Sn at the Cu(111)‖3C-SiC(111) coincidence interface, SiC being Si-terminated, areal solute density 1/0.72 nm⁻², commensurate 13:9 surface cells, θ = 13.9°, ε(SiC) = -1.4%, -1.4%; RPBE (remark: the same calculation in r2SCAN missed its lab check; an idealized interface, with no sites tried inside the SiC; the conductor would break within itself first; includes a transfer of charge that parted faces wouldn't have); solute-induced change in the work of separation per solute atom in the Rice-Wang model, solute on the SiC side after fracture (negative = embrittling) -1.63 eV
Ru at the Σ3 (112)[1-10] symmetric tilt grain boundary in fcc Rh, one solute atom per 0.71 nm²; RPBE (remark: only its sign in r2SCAN was checked against measurements); free-surface minus interface segregation energy per solute atom (Rice-Wang, negative = embrittling), with the most stable site on either fracture surface -0.03 eV
Th at the Σ5 symmetric tilt grain boundary on the (310) plane with [001] tilt axis in fcc Ir, one segregated atom for every 0.94 nm² of boundary; RPBE (remark: only its sign in r2SCAN was checked against measurements); Rice-Wang strengthening energy per solute atom (positive = strengthening, negative = embrittling), solute left at its as-cleaved site -0.82 eV
Mn segregated to the Rh(111)/Ru(0001) coherent interface, A = 0.75 nm² per solute, coincidence lattice of 1:1 surface meshes, azimuthal rotation 0°, Ru strained by -0.6% and -0.6%; DFT (r2SCAN) (remark: this method missed its lab check; an idealized interface, with no sites tried inside the Ru; the host has moments that may be an artifact; the conductor would break within itself first); Δ(2γ_int) per solute atom in the Rice-Wang model, solute on the Ru fracture surface (negative = embrittling) 0.72 eV; change in work of separation per unit area (solute on the Ru fracture surface) 0.15 J/m^2
interstitial O at the Σ5 (310)[001] symmetric tilt grain boundary in CsCl-type NiAl, one solute atom per 0.78 nm²; DFT (r2SCAN) (remark: not checked against measurements; the host has moments that may be an artifact); free-surface minus interface segregation energy per solute atom (Rice-Wang, negative = embrittling), with the most stable site on either fracture surface -1.34 eV; change in work of separation per area, solute in the most favourable surface site on either side of the fracture -0.28 J/m^2; ΔE_seg,surf vs interstitial site in bulk NiAl, most stable site on either fracture surface, negative if bound -3.44 eV
Sn at the Cu(111)/N-terminated wurtzite AlN(000-1) coincidence interface, areal solute density 1/0.72 nm⁻², commensurate 13:9 surface cells, θ = 13.9°, ε(AlN) = -2.2%, -2.2%; DFT (PBEsol) (remark: the same calculation in r2SCAN missed its lab check; an idealized interface, with no sites tried inside the AlN; the fracture surfaces are metastable; the conductor would break within itself first; includes a transfer of charge that parted faces wouldn't have); solute-induced change in the work of separation per solute atom in the Rice-Wang model, solute on the AlN side after fracture (negative = embrittling) -3.18 eV
Ti at the Σ13 (510)[001] symmetric tilt grain boundary in bcc Mo, one solute atom per 0.76 nm²; DFT (PBEsol) (remark: only its sign in r2SCAN was checked against measurements); free-surface minus interface segregation energy per solute atom (Rice-Wang, negative = embrittling), with the most stable site on either fracture surface -0.16 eV
substitutional B on Si sites at the MoSi2(110)/TaN(0001) interface (tetragonal MoSi2, Ta-terminated WC-type TaN), areal solute density 1/0.71 nm⁻², commensurate 4:9 surface cells, θ = 0.1°, ε(TaN) = 2.8%, 2.5%; RPBE (remark: the same calculation in r2SCAN missed its lab check; an idealized interface, with no sites tried inside the TaN; the conductor would break within itself first); solute-induced change in the work of separation per solute atom in the Rice-Wang model, solute on the MoSi2 side after fracture (negative = embrittling) 0.80 eV
interfacial S at coincident Ir(111)/Ti(0001), A = 1.02 nm² per solute, coincidence lattice of 16:13 surface meshes, azimuthal rotation 13.9°, Ti strained by 2.7% and 2.7%; RPBE (remark: the same calculation in r2SCAN missed its lab check; an idealized interface, with no sites tried inside the Ti; the interface's composition is only metastable; a lower structure may exist; a lower, rearranged form isn't counted; the conductor would break within itself first); Δ(2γ_int) per solute atom in the Rice-Wang model, solute on the Ti fracture surface (negative = embrittling) -4.52 eV
Sn at the coincidence interface of Cu(111) with Ta-terminated trigonal Ta2N(0001), one solute atom per 0.72 nm², matched at 13:9 surface cells, rotated by 13.9°, Ta2N strained by -1.2% and -1.2%; DFT (r2SCAN) (remark: this method missed its lab check; an idealized interface, with no sites tried inside the Ta2N; the conductor would break within itself first); Δ(2γ_int) per solute atom in the Rice-Wang model, solute on the Cu fracture surface (negative = embrittling) -1.25 eV; change in work of separation per unit area (solute on the Cu fracture surface) -0.28 J/m^2
Ti at the Cu(111)/TaN(0001) coincidence interface with Ta-terminated WC-type TaN, areal solute density 1/0.66 nm⁻², commensurate 4:3 surface cells, θ = 30°, ε(TaN) = -0.6%, -0.6%; DFT (PBEsol) (remark: the same calculation in r2SCAN missed its lab check; an idealized interface, with no sites tried inside the TaN; the conductor would break within itself first); solute-induced change in the work of separation per solute atom in the Rice-Wang model, solute on the TaN side after fracture (negative = embrittling) 0.53 eV
Si substituting for Sc at the coincidence interface of Al3Sc(111) with Ti(0001), one solute atom per 0.87 nm², matched at 1:4 surface cells, rotated by 0°, Ti strained by -1.6% and -1.6%; DFT (r2SCAN) (remark: this method missed its lab check; an idealized interface, with no sites tried inside the Ti; the conductor would break within itself first); Δ(2γ_int) per solute atom in the Rice-Wang model, solute on the Ti fracture surface (negative = embrittling) 0.84 eV; change in work of separation per unit area (solute on the Ti fracture surface) 0.16 J/m^2
substitutional Cl at the Al site of the Σ5 (310)[001] symmetric tilt grain boundary in CsCl-type RuAl, one segregated atom for every 0.84 nm² of boundary; DFT (PBEsol) (remark: not checked against measurements); free-surface minus interface segregation energy per solute atom (Rice-Wang, negative = embrittling), with the most stable site on either fracture surface -2.43 eV
Cl on the Si site at the coincidence interface between B20 CoSi(001) and Ti-terminated TiN(111), areal solute density 1/1.15 nm⁻², commensurate 6:15 surface cells, θ = 0°, ε(TiN) = 1.5%, -2.4%; DFT (PBEsol) (remark: the same calculation in r2SCAN missed its lab check; an idealized interface, with no sites tried inside the TiN; the interface was relaxed in a higher electronic state; the conductor would break within itself first); solute-induced change in the work of separation per solute atom in the Rice-Wang model, solute on the CoSi side after fracture (negative = embrittling) -2.20 eV
Si-site As at the symmetric tilt grain boundary with (114) boundary plane and [1-10] tilt axis in C11b MoSi2, one segregated atom for every 0.81 nm² of boundary; RPBE (remark: not checked against measurements; the fracture surfaces are metastable); free-surface minus interface segregation energy per solute atom (Rice-Wang, negative = embrittling), with the most stable site on either fracture surface -1.29 eV
Ti at the Σ13 (320)[001] symmetric tilt grain boundary in fcc Cu, one solute atom per 0.69 nm²; RPBE (remark: only its sign in r2SCAN was checked against measurements); free-surface minus interface segregation energy per solute atom (Rice-Wang, negative = embrittling), with the most stable site on either fracture surface 0.21 eV
substitutional W at the Al site of the Σ5 (310)[001] symmetric tilt grain boundary in CsCl-type IrAl, one segregated atom for every 0.85 nm² of boundary; DFT (r2SCAN) (remark: not checked against measurements); free-surface minus interface segregation energy per solute atom (Rice-Wang, negative = embrittling), with the most stable site on either fracture surface 0.18 eV; change in work of separation per area, solute in the most favourable surface site on either side of the fracture 0.03 J/m^2; surface segregation energy from a substitutional site in bulk IrAl, solute at its most stable site on either fracture surface (negative if bound) -2.26 eV
tungsten at the coincidence-lattice interface between Ru(0001) and the Ta-terminated (0001) face of WC-type TaN, areal solute density 1/1.01 nm⁻², commensurate 16:13 surface cells, θ = 13.9°, ε(TaN) = 2.2%, 2.2%; RPBE (remark: the same calculation in r2SCAN missed its lab check; an idealized interface, with no sites tried inside the TaN; the conductor would break within itself first); solute-induced change in the work of separation per solute atom in the Rice-Wang model, solute on the TaN side after fracture (negative = embrittling) 1.63 eV
N-doped Σ3 (112)[1-10] symmetric tilt grain boundary in bcc W, one segregated atom for every 0.74 nm² of boundary; DFT (r2SCAN) (remark: only its sign was checked against measurements); Rice-Wang strengthening energy per solute atom (positive = strengthening, negative = embrittling), solute left at its as-cleaved site -1.20 eV; change in work of separation per unit area (solute left in its as-cleaved position) -0.26 J/m^2
S atom occupying an interfacial Si site in the CoSi2(111)/3C-SiC(111) coincidence structure (both slabs Si-terminated), areal solute density 1/1.10 nm⁻², commensurate 9:13 surface cells, θ = 13.9°, ε(SiC) = 1.5%, 1.5%; DFT (PBEsol) (remark: the same calculation in r2SCAN missed its lab check; an idealized interface, with no sites tried inside the SiC; includes a transfer of charge that parted faces wouldn't have); solute-induced change in the work of separation per solute atom in the Rice-Wang model, solute on the SiC side after fracture (negative = embrittling) -0.66 eV
interstitial B at the metastable form of the coincidence interface of Al-terminated θ-CuAl2(001) with Ta-terminated WC-type TaN(0001), areal solute density 1/1.08 nm⁻², commensurate 3:15 surface cells, θ = 15°, ε(TaN) = 0.1%, -3.7%; DFT (r2SCAN) (remark: this method missed its lab check; an idealized interface, with no sites tried inside the TaN; the clean interface may be only metastable; the fracture surfaces are metastable; the host has moments that may be an artifact; the conductor would break within itself first); solute-induced change in the work of separation per solute atom in the Rice-Wang model, solute on the CuAl2 side after fracture (negative = embrittling) 0.72 eV; change in Griffith work of interfacial separation due to the solute, per unit area, solute on the CuAl2 free surface after cleavage 0.11 J/m^2
B segregated to the (21-31) twin boundary of hcp Ru, one segregated atom for every 0.93 nm² of boundary; DFT (r2SCAN) (remark: only its sign was checked against measurements; the host has moments that may be an artifact); free-surface minus interface segregation energy per solute atom (Rice-Wang, negative = embrittling), with the most stable site on either fracture surface 0.45 eV; change in work of separation per area, solute in the most favourable surface site on either side of the fracture 0.08 J/m^2
Ru at the Cu(111)/β-Si3N4(0001) coincidence interface, areal solute density 1/0.50 nm⁻², commensurate 9:1 surface cells, θ = 0°, ε(Si3N4) = -0.3%, -0.3%; DFT (r2SCAN) (remark: this method missed its lab check; an idealized interface, with no sites tried inside the Si3N4; the conductor would break within itself first; the fracture surfaces are metastable); Δ(2γ_int) per solute atom in the Rice-Wang model, solute on the Cu fracture surface (negative = embrittling) 0.53 eV; change in work of separation per unit area (solute on the Cu fracture surface) 0.17 J/m^2
S replacing Ni at the coincidence heterointerface of NiAl(110) and the Si-terminated (111) face of 3C-SiC, areal solute density 1/1.16 nm⁻², commensurate 10:14 surface cells, θ = 10.9°, ε(SiC) = 1.4%, -0.6%; RPBE (remark: the same calculation in r2SCAN missed its lab check; an idealized interface, with no sites tried inside the SiC); solute-induced change in the work of separation per solute atom in the Rice-Wang model, solute on the NiAl side after fracture (negative = embrittling) -0.94 eV
Cl substituting for Sc at the coincidence interface of Al3Sc(111) with two sheets of graphene, one solute per 0.87 nm² of interface, 3:16 surface-cell match, rotation angle 30°, graphene under 1.8% and 1.8% in-plane strain; rev-vdW-DF2 (remark: the same calculation in r2SCAN missed its lab check; an idealized interface, with no sites tried inside the graphene); solute-induced change in the work of separation per solute atom in the Rice-Wang model, solute on the Al3Sc side after fracture (negative = embrittling) -0.44 eV
Si substitution for Cu at the (112)[1-10] symmetric tilt GB in CuAl2 (θ phase), one segregated atom for every 0.83 nm² of boundary; DFT (r2SCAN) (remark: not checked against measurements; the fracture surfaces are metastable); Rice-Wang strengthening energy per solute atom (positive = strengthening, negative = embrittling), solute left at its as-cleaved site -0.44 eV; change in work of separation per unit area (solute left in its as-cleaved position) -0.09 J/m^2; E(solute at its as-cleaved free-surface site) − E(solute substituted in bulk CuAl2) -0.24 eV
Cl at the coincidence-site interface joining Mo(001) to TiN(001), areal solute density 1/0.79 nm⁻², commensurate 8:9 surface cells, θ = 45°, ε(TiN) = -0.7%, -0.7%; DFT (PBEsol) (remark: the same calculation in r2SCAN missed its lab check; an idealized interface, with no sites tried inside the TiN); Δ(2γ_int) per solute atom in the Rice-Wang model, solute on the Mo fracture surface (negative = embrittling) -3.36 eV
Ta at the coincidence interface of Ru(0001) with Ti(0001), one solute atom per 1.01 nm², matched at 16:13 surface cells, rotated by 13.9°, Ti strained by 2.2% and 2.2%; DFT (PBEsol) (remark: the same calculation in r2SCAN missed its lab check; an idealized interface, with no sites tried inside the Ti; the conductor would break within itself first); Δ(2γ_int) per solute atom in the Rice-Wang model, solute on the Ru fracture surface (negative = embrittling) -0.23 eV
Cl substituting for Ni at the metastable form of the coincidence interface of NiAl(110) with N-terminated wurtzite AlN(000-1), areal solute density 1/0.93 nm⁻², commensurate 8:11 surface cells, θ = 12.4°, ε(AlN) = 3.7%, -2.7%; RPBE (remark: the same calculation in r2SCAN missed its lab check; an idealized interface, with no sites tried inside the AlN; the clean interface may be only metastable; the conductor would break within itself first; the fracture surfaces are metastable); solute-induced change in the work of separation per solute atom in the Rice-Wang model, solute on the NiAl side after fracture (negative = embrittling) -2.94 eV
W at the Mo(110)/TaN(0001) coincidence interface with Ta-terminated WC-type TaN, areal solute density 1/1.05 nm⁻², commensurate 15:14 surface cells, θ = 0.4°, ε(TaN) = 1.4%, -0.7%; DFT (r2SCAN) (remark: this method missed its lab check; an idealized interface, with no sites tried inside the TaN; the host has moments that may be an artifact); Δ(2γ_int) per solute atom in the Rice-Wang model, solute on the Mo fracture surface (negative = embrittling) 0.02 eV; change in work of separation per unit area (solute on the Mo fracture surface) 0.00 J/m^2
interstitial C at the metastable form of the coincidence interface of Al3Sc(111) with N-terminated wurtzite AlN(000-1), areal solute density 1/1.16 nm⁻², commensurate 4:13 surface cells, θ = 13.9°, ε(AlN) = 3.2%, 3.2%; DFT (r2SCAN) (remark: this method missed its lab check; an idealized interface, with no sites tried inside the AlN; the clean interface may be only metastable; the conductor would break within itself first; the fracture surfaces are metastable); solute-induced change in the work of separation per solute atom in the Rice-Wang model, solute on the Al3Sc side after fracture (negative = embrittling) 0.11 eV; change in Griffith work of interfacial separation due to the solute, per unit area, solute on the Al3Sc free surface after cleavage 0.02 J/m^2
aluminum at the coincidence-lattice interface of ruthenium (0001) with the nitrogen-terminated (111) face of TiN, areal solute density 1/1.01 nm⁻², commensurate 16:13 surface cells, θ = 13.9°, ε(TiN) = 0.3%, 0.3%; RPBE (remark: the same calculation in r2SCAN missed its lab check; an idealized interface, with no sites tried inside the TiN); Δ(2γ_int) per solute atom in the Rice-Wang model, solute on the Ru fracture surface (negative = embrittling) -0.04 eV